Simulation summary

According to HSE06, the (110) surface of Sc2IrAl (space group P4/mmm) (9.3 Å film) (remark: doubtful: it includes the strain energy of another functional's geometry) has an E_surf of 1.54 J m-2.

At the vdW-DF level, the (110) Al4CuNi2Pt surface (space group No. 99) (10.3 Å film) (remark: doubtful: it includes the strain energy of another functional's geometry) shows an E_surf of 1.12 J m-2.

At the HSE06 level, the (100) In2ZnRh2 surface (space group No. 127) (6.5 Å film) (remark: doubtful: it includes the strain energy of another functional's geometry) shows an E_surf of 1.79 J m-2.

At the EAM (force field) level, the (11-20) Ni2PdPt surface (space group No. 166) (8.0 Å film) shows an E_surf of 2.16 J m-2.

At the r2SCAN level, the (100) surface of Y4SiAs2Se (space group I-4m2) (14.3 Å film) shows an E_surf of 0.74 J m-2.

According to r2SCAN, the (110) B19 PtMo surface (7.0 Å film) has an E_surf of 2.91 J m-2.

At the r2SCAN level, the (110) Ru5Hf4Y surface (space group No. 123) (4.6 Å film) shows an E_surf of 2.22 J m-2.

At the LDA level, the (11-20) AlZnV4C2 surface (space group No. 187) (7.2 Å film) (remark: doubtful: it includes the strain energy of another functional's geometry) shows an E_surf of 3.37 J m-2.

According to BEEF-vdW, the (100) surface of Ti6RhNi5 (space group C2/m) (12.7 Å film) (remark: doubtful: it includes the strain energy of another functional's geometry) has an E_surf of 1.87 J m-2.

According to PBEsol, the (101) surface of Nb5Ir4Rh (space group P4/mmm) (11.2 Å film) has an E_surf of 2.99 J m-2.

At the r2SCAN level, the (11-20) AgCaF3 surface (space group No. 161) (11.9 Å film) shows an E_surf of 0.52 J m-2.

According to PBEsol, the (010) RhTiCoSe4 surface (space group No. 8) (8.7 Å film) has an E_surf of 0.82 J m-2.